Calculations on Sc2AuN (Cmcm) with r2SCAN yield an EFG Vzz (N) of -0.33 ×10²¹ V/m², an EFG asymmetry (N) of 0.04, a magnitude of the N quadrupole coupling constant of 0.163 MHz and a position of the highest-frequency peak in the nitrogen NQR spectrum of 0.124 MHz.
With r2SCAN+rVV10, we obtain for monoclinic CrHfTe4 (P2/m) a ρλ product along the least favorable axis of 46.6 ×10⁻¹⁶ Ω m² and a charge-current spin polarization Pj of 5 %.
With r2SCAN, we obtain for ZrFeP (P4/nmm) an average atomic basin volume of zirconium from Bader analysis of 14.3 Å^3, an average atomic basin volume of iron from Bader analysis of 11.2 Å^3 and an average atomic basin volume of phosphorus from Bader analysis of 18.8 Å^3.
With r2SCAN, we obtain for tetragonal Hf2Fe2Ir2ZnAl (P-4m2) a Hf-5d N(EF) per eV per Hf atom of 0.27, a Fe-3d N(EF) per eV per Fe atom of 0.31, an Ir-5d N(EF) per eV per Ir atom of 0.17, a Zn-3d N(EF) per eV per Zn atom of 0.007 and an Al-3p N(EF) per eV per Al atom of 0.14.
Calculations on monoclinic La3Pt4Ga2 (C2/m) with r2SCAN yield a Ga 4s PDOS per atom integrated over occupied states of 1.2, an occupied Ga 4s band center relative to the Fermi level of -6.93 eV, a Ga 4p PDOS per atom integrated over occupied states of 2.2 and an occupied Ga 4p band center relative to the Fermi level of -3.08 eV.
Calculations on orthorhombic Sc3Ga3Si (Imm2) with r2SCAN yield a D(EF) of 0.54 per eV per atom.
With r2SCAN, we obtain for tetragonal MgZr3Zn4 (I4/mmm) a real part of the dielectric function at 633 nm of 3.0 and an Im(ε) at 633 nm of 23.
With r2SCAN, we obtain for monoclinic Rb2K2OsO4 (C2/m) an Os spin moment magnitude (with SOC) of 0.78 Bohr magnetons.
With r2SCAN, we obtain for LaPd2SnBi (P4/nmm) an EFG Vzz (Bi) of 12.9 ×10²¹ V/m², an EFG asymmetry (Bi) of 0.00, a magnitude of the Bi quadrupole coupling constant of 131 MHz and a position of the highest-frequency peak in the bismuth NQR spectrum of 21.9 MHz.
Calculations on C19H14O3 (P-1) with r2SCAN+rVV10 yield an E_form of -0.14 eV/atom.
Calculations on rhombohedral Ca2AgRuO6 (R3) with r2SCAN yield a volume of 12.5 Å^3/atom.
With r2SCAN+rVV10 shifted to the HSE06 gap, we obtain for orthorhombic Sr2CaP2 (Ibam) a calculated absorption onset energy minus bandgap of 0.06 eV, a direct absorption onset at α = 10 μm⁻¹ of 2.64 eV, an α_direct at λ = 589 nm of 2.1 per μm and an ideal PCE at 0.5 μm absorber thickness (direct transitions only) of 21.7 %.